Computed values

[HSE06 hybrid DFT] V2W (10-10) (P6_3/mmc), 8.5 Å film (remark: doubtful: it includes the strain energy of another functional's geometry): γ_surf = 3.32 J/m^2